RPBE//rev-vdW-DF2 run on Al(C₂H₅)₂Br on Al-terminated ZrAl₃(110) with the ZrAl₃-type (D0₂₃) structure (remark: the same calculation in rev-vdW-DF2 missed its lab check; some starts fell apart, so it may be short-lived) finished: adsorption energy (negative if bound) = -0.53 eV, formation energy (against Al(s), HBr(g), CH4(g) and H2(g)) = 1.60 eV
r²SCAN+rVV10//rev-vdW-DF2 run on atomic I on Ni-precovered (7.8 nm⁻²) Ni/Si-terminated NiSi(111), periodic surface cell of 1.16 square nanometres (remark: the same calculation in rev-vdW-DF2 missed its lab check on clean surfaces) finished: adsorption energy (negative if bound) = -3.51 eV, change in adsorption energy from the clean surface (positive if weaker) = -0.60 eV
RPBE//rev-vdW-DF2 run on surface-bound CH₂CHNH₂ on aluminum-terminated Ni₂Al₃(10-11) (remark: the same calculation in rev-vdW-DF2 missed its lab check) finished: adsorption energy (negative if bound) = -1.54 eV, formation energy (against CH4(g), NH3(g) and H2(g)) = 1.48 eV
r²SCAN+rVV10//rev-vdW-DF2 run on adsorbed Al(CH₃)₂Cl on IrAl(110) (mixed Al/Ir termination, CH₂CHCH₂ precoverage 2.9 nm⁻²), periodic surface cell of 1.02 square nanometres (remark: the same calculation in rev-vdW-DF2 missed its lab check on clean surfaces) finished: adsorption energy (negative if bound) = -2.12 eV, change in adsorption energy from the clean surface (positive if weaker) = 0.08 eV
ωB97M-V//r²SCAN+rVV10 run on Mo(CO)6 adsorbed on bare β-Si3N4(0001), coverage 0.67 per nm², intact (remark: not checked against measurements; the surface is metastable, as it has a lower form; at best metastable, as a reacted form is lower in r2SCAN+rVV10) finished: adsorption energy (negative if bound) = -5.30 eV
optB88-vdW//rev-vdW-DF2 run on Si₂H₆/Si-terminated NiSi₂(111) with an Ni precoverage of 15.6 nm⁻², periodic surface cell of 1.15 square nanometres (remark: the same calculation in rev-vdW-DF2 missed its lab check on clean surfaces; the surface itself rearranges; an adsorbate has partly split) finished: adsorption energy (negative if bound) = -2.19 eV
optB88-vdW//rev-vdW-DF2 run on adsorbed SiH₂I₂ on the Ni-terminated δ-phase Ni₂Si(100) slab (lattice parameters b < a < c) with a preadsorbed I coverage of 5.7 nm⁻², periodic surface cell of 1.05 square nanometres (remark: the same calculation in rev-vdW-DF2 missed its lab check on clean surfaces; an adsorbed state may be short-lived) finished: adsorption energy (negative if bound) = -1.06 eV
RPBE-D3//r²SCAN+rVV10 run on CF₂ on an initially clean TiO₂(001) surface, anatase polymorph, undissociated, 0.78 molecules/nm² (remark: not checked against measurements; the real surface's reconstruction is left out; the surface is metastable, as it has a lower form; at best metastable, as a reacted form is lower in r2SCAN+rVV10; a bond of the surface opens) finished: adsorption energy (negative if bound) = -2.36 eV
ωB97M-V//r²SCAN+rVV10 run on Sn(NMe2)4 adsorbed on hydroxylated β-Ga2O3(010), with 5.8 terminal OH and 5.8 bridging OH per nm², undissociated, 0.73 molecules/nm² (remark: not checked against measurements) finished: adsorption energy (negative if bound) = -1.54 eV
rev-vdW-DF2//r²SCAN+rVV10 run on CF2 adsorbed on bare amorphous HfO2, coverage 0.84 per nm², intact (remark: not checked against measurements; one small patch, and a learned potential made the glass; at best metastable, as a reacted form is lower in r2SCAN+rVV10) finished: adsorption energy (negative if bound) = -1.99 eV
RPBE-D3//r²SCAN+rVV10 run on SiHMe3 adsorbed on hydroxylated bixbyite Y2O3(111), with 3.1 bridging OH per nm², undissociated, 0.52 molecules/nm² (remark: not checked against measurements; at best metastable, as a reacted form is lower in r2SCAN+rVV10) finished: adsorption energy (negative if bound) = -0.68 eV
r²SCAN+rVV10//rev-vdW-DF2 run on O₃ adsorbed on Ru(0001) precovered with 1.3 dmbd per nm², 1.59 nm² cell, dmbd: 2,3-dimethylbutadiene (remark: the same calculation in rev-vdW-DF2 missed its lab check on clean surfaces; includes a transfer of charge that depends on the cell, and is probably overstated; an adsorbed state may be short-lived; only a state on top of the layer, and a chemisorbed one may have been missed; it may split as it lands) finished: adsorption energy (negative if bound) = -0.91 eV
RPBE//rev-vdW-DF2 run on Al(CH₃)₂Cl/Al₃Sc(111) (Al/Sc termination, Cp precoverage 3.0 nm⁻²), periodic surface cell of 2.03 square nanometres (remark: the same calculation in rev-vdW-DF2 missed its lab check on clean surfaces; the surface itself rearranges; may include a further rebuilding of the surface) finished: adsorption energy (negative if bound) = 0.37 eV
RPBE//rev-vdW-DF2 run on RhCl(CO)₂ adsorbed on the Rh(211) surface precovered with 7.5 × 10^14 O atoms/cm², periodic surface cell of 1.07 square nanometres (remark: the same calculation in rev-vdW-DF2 missed its lab check on clean surfaces; the layer rearranges into a higher form than its reference, and a lower one may exist) finished: adsorption energy (negative if bound) = -0.98 eV
RPBE-D3//r²SCAN+rVV10 run on RuCp2 adsorbed on α-cristobalite SiO2(101) with 4.9 Cl per nm², undissociated, 0.61 molecules/nm² (remark: not checked against measurements) finished: adsorption energy (negative if bound) = -0.41 eV
RPBE-D3//r²SCAN+rVV10 run on HBr at the mono-H-terminated Ge(110) surface, one H per topmost Ge, undissociated, 0.74 molecules/nm² (remark: not checked against measurements) finished: adsorption energy (negative if bound) = -0.18 eV
optB88-vdW//rev-vdW-DF2 run on Ru(Me-amd)2(CO)2 adsorbed on Al-terminated RuAl(100) precovered with 4.3 C2H5 per nm², 1.61 nm² cell, Me-amd: N,N'-dimethylacetamidinate (remark: the same calculation in rev-vdW-DF2 missed its lab check on clean surfaces) finished: adsorption energy (negative if bound) = -1.28 eV
optB88-vdW//rev-vdW-DF2 run on adsorbed Al(CH₃)₂Cl on NiAl(110) (mixed Al/Ni termination, CH₃ precoverage 7.5 nm⁻²), periodic surface cell of 0.94 square nanometres (remark: the same calculation in rev-vdW-DF2 missed its lab check on clean surfaces; an adsorbed state may be short-lived; the layer has a lower arrangement that the search missed) finished: adsorption energy (negative if bound) = -0.71 eV
rev-vdW-DF2//r²SCAN+rVV10 run on GaMe3 adsorbed on bare diamond(100), with symmetric dimers (2×1), undissociated, 0.99 molecules/nm² (remark: the same calculation in r2SCAN+rVV10 missed its lab check; partly dissociated, with a bond stretched by over 18%; at best metastable, as a reacted form is lower in r2SCAN+rVV10) finished: adsorption energy (negative if bound) = -2.83 eV
ωB97M-V//r²SCAN+rVV10 run on EtOH adsorbed on fluorinated monoclinic ZrO2(001), with 7.5 bridging F per nm², undissociated, 0.93 molecules/nm² (remark: not checked against measurements) finished: adsorption energy (negative if bound) = -1.51 eV
RPBE-D3//r²SCAN+rVV10 run on adsorbed OH on clean InAs(110), undissociated, 0.64 molecules/nm² (remark: the same calculation in r2SCAN+rVV10 missed its lab check) finished: adsorption energy (negative if bound) = -2.08 eV
optB88-vdW//rev-vdW-DF2 run on SiH₃Cl adsorbed on Si-terminated PtSi(011) (b < a < c) precovered with 5.1 F nm⁻², periodic surface cell of 1.58 square nanometres (remark: the same calculation in rev-vdW-DF2 missed its lab check on clean surfaces) finished: adsorption energy (negative if bound) = -0.45 eV, change in adsorption energy from the clean surface (positive if weaker) = -0.05 eV
r²SCAN+rVV10//rev-vdW-DF2 run on F adatom on Si-precovered (15.7 per nm²), Si-terminated TaSi₂(10-12), periodic surface cell of 1.53 square nanometres (remark: the same calculation in rev-vdW-DF2 missed its lab check on clean surfaces; the layer has a lower arrangement that the search missed; the layer is metastable) finished: adsorption energy (negative if bound) = -5.49 eV
r²SCAN+rVV10//rev-vdW-DF2 run on Al(N(CH3)2)2Cl adsorbed on Al/Cu-terminated η2-CuAl(001) (axes b < c < a) (remark: the same calculation in rev-vdW-DF2 missed its lab check) finished: adsorption energy (negative if bound) = -3.37 eV, formation energy (against Al(s), CH4(g), NH3(g), HCl(g) and H2(g)) = -0.73 eV